{"compound": "Ba4PtP", "space_group": "P2/m", "system": "(010) biaxial strain, ε = -0.5%", "method": "r2SCAN", "density of states N(E) averaged over approximately EF ± 0.2 eV [states/eV per atom]": 0.625}